Calculated properties

Within r²SCAN ΔSCF, a complex of a H interstitial defect and a Cl-for-O substitution (H<sub>i</sub>–Cl<sub>O</sub>) in m-ZrO<sub>2</sub> (charge 0, on the O site with 3 Zr at 2.05 to 2.16 Å, atom: Zr with 6 O at 2.05 to 2.35 Å, 1 H at 2.14 Å and 1 Cl at 2.77 Å, 2.1 Å from the defect) (remark: such values missed their lab check, which had only other elements) is found to have an E<sub>B</sub>(Zr 3d) − E<sub>B</sub>(Zr 3d, perfect crystal) of 0.16 eV, an initial-state contribution to the Zr 3d core-level shift relative to the perfect crystal of 0.33 eV and a final-state contribution to the Zr 3d core-level shift relative to the perfect crystal of -0.17 eV. A Zr atom (bonded to 7 O at 1.99 to 2.60 Å; 2.4 Å from the defect's centre; 3.9 Å into the orthorhombic Hf0.5Zr0.5O2 from the interface) at an O vacancy (charge +2; 1.8 Å into the orthorhombic Hf0.5Zr0.5O2 from the interface) in a stack of orthorhombic Hf<sub>0.5</sub>Zr<sub>0.5</sub>O<sub>2</sub>(100) film on an amorphous SiO<sub>2</sub> substrate was studied in HSE06 ΔSCF (remark: atoms' shifts narrowly missed their lab check; one small model of the interface; the alloy is an ordered stand-in), where its change in the same atom's Zr 3d binding energy on introducing the defect equals 0.27 eV.